{"formula": "CrSbS3 (001)", "sg": "No. 62", "case": "18.8 Å film", "xc": "r2SCAN+rVV10", "VBM depth below vacuum [eV]": 5.41}
{"formula": "Bi2SSe2 (010)", "sg": "No. 62", "case": "4.1 Å film", "xc": "HSE06", "VBM depth below vacuum [eV]": 6.29}
{"formula": "Ge", "sg": "P43212", "case": "(100) surface, 11.9 Å film, hydrogen-capped", "xc": "PBEsol", "VBM depth below vacuum [eV]": 4.92}
{"formula": "lead cadmium telluride Pb2CdTe3", "sg": "No. 164", "case": "(10-10) surface plane, 11.6 Å film", "xc": "r2SCAN", "VBM depth below vacuum [eV]": 4.93}
{"formula": "intermetallic RbBaHgBi (110)", "sg": "No. 216", "case": "5.9 Å film", "xc": "PBEsol", "VBM depth below vacuum [eV]": 2.85}
{"formula": "PdSeO3", "case": "neutral Pd-on-Se antisite in a sheet, 40-atom cell", "xc": "AM05", "remark": "doubtful", "VBM depth below vacuum [eV]": 5.01}
{"formula": "rubidium gallium iodide Rb4GaI5", "sg": "No. 79", "case": "(100) surface plane, 11.2 Å film", "xc": "LDA", "VBM depth below vacuum [eV]": 5.02}
{"formula": "ordered In0.75Ga0.25Se", "sg": "No. 8", "case": "two-dimensional crystal, 2 layers", "xc": "TASK", "remark": "doubtful", "VBM depth below vacuum [eV]": 5.72}